Simulation summary

formula & space group & theory & result & experiment \\
\hline
CoCu & P-6m2 & MACE-MPA-0 (machine-learned potential) & Voigt–Reuss–Hill shear modulus 59.22 GPa; Hill Young's modulus E$_{H}$ 158.4 GPa; c$_{11}$ 278.5 GPa; c$_{12}$ 175.1 GPa; c$_{13}$ 74.32 GPa; c$_{33}$ 273.1 GPa & - \\
ZnSbS & Pnma & PET-OMat-S (machine-learned potential) & Voigt–Reuss–Hill shear modulus 11.29 GPa; Hill Young's modulus E$_{H}$ 30.23 GPa; Voigt-Reuss-Hill Poisson ratio ν$_{VRH}$ 0.339; longitudinal acoustic velocity (polycrystalline average) 3.164 km s⁻¹; transverse acoustic velocity v$_{T}$ in polycrystalline form 1.561 km s⁻¹; θ$_{D}$ from elastic constants 175.7 K & - \\
rock-salt CdS & - & PBEsol & Voigt–Reuss–Hill shear modulus 38.21 GPa; Hill Young's modulus E$_{H}$ 99.74 GPa; c$_{11}$ 145.2 GPa; c$_{12}$ 55.35 GPa; c$_{44}$ 34.28 GPa; Voigt-Reuss-Hill Poisson ratio ν$_{VRH}$ 0.305 & CdS (hexagonal, P63mc): shear modulus = 15 GPa (293 K, polycrystal average from single-crystal data), Young's modulus = 42 GPa (polycrystal, 293 K), Poisson's ratio = 0.38 (polycrystal, 293 K) \\
FeNbO$_{4}$ & Cmcm & MACE-MPA-0 (machine-learned potential) & Voigt–Reuss–Hill shear modulus 40.28 GPa; Hill Young's modulus E$_{H}$ 102.4 GPa & - \\